crystal & symmetry & system & method & remark & gallium-69 contact hyperfine constant [MHz] & ⁶⁹Ga anisotropic hyperfine parameter b (A∥ = a + 2b) [MHz] \\
\hline
wurtzite GaN & P63mc & Be on Ga's site next to a vacancy of Ga, charge -1, spin 3/2, about C1 symmetry, nucleus: Ga with 4 N at 1.93 to 1.96 Å, 4.75 Å from the atom with the most spin & PBEsol on HSE06 geometries & the isotropic part lacks core polarization & -26.1 & 0.47 \\
beta-Ga2O3 & C2/m & Sr on Ga's site, charge 0, spin 1/2, on the Ga site with 6 O at a mean 2.00 Å, about C1 symmetry, nucleus: Ga with 6 O at 1.93 to 2.08 Å, 3.25 Å from the atom with the most spin & DD-PBE0 on HSE06 geometries & a lower, rearranged state exists; the isotropic part lacks core polarization & -26.7 & 0.36 \\